DFT results

When monoclinic BaFe2S3 (barium iron sulfide) in Pm is calculated with DFT (r2SCAN) (remark: has imaginary modes), the softest phonon mode frequency (negative if unstable) is -14 1/cm, the maximum phonon frequency is 401 1/cm and the highest longitudinal-optic mode frequency at the Brillouin zone centre is 398 1/cm.

We ran DFT (r2SCAN) on BiTaO4 in Pnc2 (remark: has imaginary modes) and found that its softest phonon mode frequency (negative if unstable) is -58 1/cm and its maximum phonon frequency is 820 1/cm.

We ran r2SCAN+rVV10 on monoclinic Ag2F8Sb in C2/m (remark: has imaginary modes) and found that its softest phonon mode frequency (negative if unstable) is -65 1/cm.

When La10Si8O3 in P6/mmm is calculated with DFT (r2SCAN) (remark: has imaginary modes), the softest phonon mode frequency (negative if unstable) is -80 1/cm and the maximum phonon frequency is 519 1/cm.